r2SCAN+rVV10 run on rhodium(100) [Fm-3m]/SrZnF4(001) [I41/a] junction (remark: this method failed a lab check: work of separation) finished: interface separation energy = 0.727 J/m^2
r2SCAN+rVV10 run on film of silver(111) on scandium oxide (110) (remark: this method failed a lab check: a work of adhesion's change between two substrates) finished: work of interfacial separation per unit area = 0.830 J/m^2, W_adh (upper limit 2 × metal surface energy) = 0.830 J/m^2, θc = 109 deg
r2SCAN+rVV10 run on Li2AgSb(110) [F-43m]/indium phosphide (110) [F-43m] junction finished: interface separation energy = 0.806 J/m^2, shortest distance across the interface = 2.45 angstrom, potential step due to the interface dipole = -0.473 eV
r2SCAN+rVV10 run on P42/mnm TaO2(110) on Cmcm BaPdS2(010) (remark: this method failed a lab check: work of separation) finished: interface separation energy = 1.01 J/m^2
r2SCAN+rVV10 run on Fm-3m Cu(100) on Fd-3m Ge(100) (remark: this method failed a lab check: work of separation) finished: interface separation energy = 2.13 J/m^2
r2SCAN+rVV10 run on Pm-3m ThTe(111) on P63/mmc Ru(0001) finished: interface separation energy = 3.32 J/m^2, shortest distance across the interface = 2.73 angstrom, contact potential = -2.30 eV
r2SCAN+rVV10 run on platinum silicide (101) [Pnma]/chromium(111) [Im-3m] junction finished: interface separation energy = 3.99 J/m^2, shortest distance across the interface = 2.42 angstrom, contact potential = 1.33 eV
r2SCAN+rVV10 run on alumina(01-12) [R-3c]/boron(01-12) [R-3m] junction finished: interface separation energy = 2.80 J/m^2, shortest distance across the interface = 1.48 angstrom, potential step due to the interface dipole = -1.94 eV
r2SCAN+rVV10 run on carbon(0001) [P63/mmc]/aluminum(111) [Fm-3m] junction finished: interface separation energy = 0.372 J/m^2, shortest distance across the interface = 3.55 angstrom, contact potential = 0.121 eV
r2SCAN+rVV10 run on ruthenium diselenide (100) [Pa-3]/nickel oxide (100) [Fm-3m] junction finished: interface separation energy = 0.907 J/m^2, shortest distance across the interface = 2.44 angstrom, potential step due to the interface dipole = 0.0577 eV
r2SCAN+rVV10 run on protactinium(110) [I4/mmm]/NdPt2(111) [Fd-3m] junction finished: interface separation energy = 3.06 J/m^2, shortest distance across the interface = 2.79 angstrom, contact potential = -0.307 eV
r2SCAN+rVV10 run on P-3m1 Ta2C(0001) on I4/mcm CuAl2(110) finished: interface separation energy = 4.04 J/m^2, shortest distance across the interface = 2.65 angstrom, contact potential = 0.562 eV
r2SCAN+rVV10 run on yttrium disilicide (001) [I41/amd]/FeNi3(100) [Pm-3m] junction finished: interface separation energy = 4.09 J/m^2, shortest distance across the interface = 2.15 angstrom, contact potential = -0.349 eV
r2SCAN+rVV10 run on Ti2AlC(0001) [P63/mmc]/magnesium(0001) [P63/mmc] junction finished: interface separation energy = 2.62 J/m^2, shortest distance across the interface = 2.82 angstrom, contact potential = 0.932 eV
r2SCAN+rVV10 run on vanadium nitride (100) [Fm-3m]/PtSb(10-10) [P63/mmc] junction finished: interface separation energy = 0.869 J/m^2, shortest distance across the interface = 2.66 angstrom, contact potential = -0.983 eV
r2SCAN+rVV10 run on stack of two Pd5AlI2 monolayers finished: separation work = 0.391 J/m^2, tangential stiffness = 29.5 GPa/nm, vertical distance between the layers' facing surface atoms = 2.71 angstrom
r2SCAN+rVV10 run on P63/mmc Mg(0001) on P4/mmm SrNb4O6(001) finished: interface separation energy = 0.987 J/m^2, shortest distance across the interface = 2.02 angstrom, contact potential = 0.885 eV
r2SCAN+rVV10 run on F-43m ScNiBi(110) on I-42d CuAlTe2(110) finished: interface separation energy = 1.71 J/m^2, shortest distance across the interface = 2.45 angstrom, potential step due to the interface dipole = -0.280 eV
r2SCAN+rVV10 run on Ca3AsN(110) [Pnma]/molybdenum diselenide (0001) [P63/mmc] junction finished: interface separation energy = 0.538 J/m^2, shortest distance across the interface = 3.05 angstrom, potential step due to the interface dipole = -1.85 eV
r2SCAN+rVV10 run on I-42m V3S(110) on Pm-3m MgAg(110) finished: interface separation energy = 2.05 J/m^2, shortest distance across the interface = 2.64 angstrom, contact potential = -0.643 eV
r2SCAN+rVV10 run on R-3m RbSmS2(0001) on R-3m SrCN2(01-12) finished: interface separation energy = 0.179 J/m^2, shortest distance across the interface = 3.03 angstrom, potential step due to the interface dipole = -0.309 eV
r2SCAN+rVV10 run on film of magnesium(0001) on tantalum hemicarbide (01−11) finished: work of interfacial separation per unit area = 2.52 J/m^2, W_adh (upper limit 2 × metal surface energy) = 1.33 J/m^2, θc = 0 deg, interfacial spacing d = 2.21 angstrom
r2SCAN+rVV10 run on titanium carbide (100) [Fm-3m]/silver thioarsenite (11-20) [R3c] junction (remark: this method failed a lab check: work of separation) finished: interface separation energy = 0.973 J/m^2
r2SCAN+rVV10 run on ruthenium(0001) [P63/mmc]/PmPo(100) [Fm-3m] junction finished: interface separation energy = 2.23 J/m^2, shortest distance across the interface = 2.65 angstrom, contact potential = 1.79 eV
r2SCAN+rVV10 run on Ni2In3(01-11) [P-3m1]/titanium carbide (100) [Fm-3m] junction finished: interface separation energy = 2.47 J/m^2, shortest distance across the interface = 1.93 angstrom, contact potential = -0.338 eV
r2SCAN+rVV10 run on alumina(01-12) [R-3c]/tellurium dioxide (100) [P41212] junction finished: interface separation energy = 0.759 J/m^2, shortest distance across the interface = 1.87 angstrom, potential step due to the interface dipole = 0.624 eV
r2SCAN+rVV10 run on tantalum hemicarbide (01-11) [P-3m1]/CaGa4O7(110) [C2/c] junction, fit 2 (remark: this method failed a lab check: work of separation) finished: interface separation energy = 2.25 J/m^2
r2SCAN+rVV10 run on bismuth oxyfluoride (001) [P4/nmm]/MgO2H2(0001) [P-3m1] junction finished: interface separation energy = 0.397 J/m^2, shortest distance across the interface = 1.79 angstrom, potential step due to the interface dipole = 0.676 eV
r2SCAN+rVV10 run on thallium(I) oxide (0001) [R-3m]/barium aluminate (0001) [P6322] junction finished: interface separation energy = 0.517 J/m^2, shortest distance across the interface = 2.60 angstrom, potential step due to the interface dipole = 0.111 eV
r2SCAN+rVV10 run on LaZn(110) [Pm-3m]/Ba2ZnBi2(011) [Ibam] junction (remark: this method failed a lab check: work of separation) finished: interface separation energy = 1.13 J/m^2
r2SCAN+rVV10 run on gold(100) [Fm-3m]/copper aluminum oxide (01-12) [R-3m] junction (remark: this method failed a lab check: work of separation) finished: interface separation energy = 1.06 J/m^2
r2SCAN+rVV10 run on Ta3I7(001) [Cmce]/hafnium germanate (001) [I41/a] junction finished: interface separation energy = 0.189 J/m^2, shortest distance across the interface = 3.16 angstrom, potential step due to the interface dipole = -0.517 eV